We ran HSE06 on r2SCAN geometries on Si3Ge (P-4m2) with a substitutional Sb concentration of 3.8×10²⁰/cm³ (1.04% of Si lattice sites) (ordered alloy, periodic array of neutral dopants, site beside 2 Si and 2 Ge, at the undoped r2SCAN lattice, site symmetry mm2, no spin-orbit coupling) (remark: not checked against measurements; another form is close in energy, and other methods may prefer it) and found that its undoped-host energy of the Γ–Z conduction valley 0.33 of the way from Γ toward Z, measured from the CBM is 0.180 eV and its change on doping in the energy of the conduction valley at 0.33 of the way from Γ to Z relative to the band edge is 0.002 eV. We ran LAK on r2SCAN geometries on Pb-doped Si3Ge (P-4m2, 1.5×10²¹ cm⁻³, 12.5% of Ge sites substituted) (ordered alloy, periodic array of neutral dopants, at the undoped r2SCAN lattice, no spin-orbit coupling) (remark: not checked against measurements) and found that its undoped-host energy of the Γ–Z conduction valley 0.33 of the way from Γ toward Z, measured from the CBM is 0.156 eV and its change on doping in the energy of the conduction valley at 0.33 of the way from Γ to Z relative to the band edge is 0.103 eV. When Si3Ge (P-4m2) with a substitutional Ti concentration of 7.5×10²⁰/cm³ (2.08% of Si lattice sites) (ordered alloy, periodic array of neutral dopants, site beside 2 Si and 2 Ge, at the undoped r2SCAN lattice, no spin-orbit coupling) is calculated with HSE06 on r2SCAN geometries (remark: not checked against measurements), the undoped-host energy of the Γ–Z conduction valley 0.33 of the way from Γ toward Z, measured from the CBM is 0.179 eV and the change on doping in the energy of the conduction valley at 0.33 of the way from Γ to Z relative to the band edge is -0.089 eV. When Si3Ge (P-4m2) with a substitutional Pb concentration of 3.8×10²⁰/cm³ (3.12% of Ge lattice sites) (ordered alloy, periodic array of neutral dopants, at the undoped r2SCAN lattice, no spin-orbit coupling) is calculated with HSE06 on r2SCAN geometries (remark: not checked against measurements), the undoped-host energy of the Γ–Z conduction valley 0.33 of the way from Γ toward Z, measured from the CBM is 0.180 eV and the change on doping in the energy of the conduction valley at 0.33 of the way from Γ to Z relative to the band edge is 0.023 eV.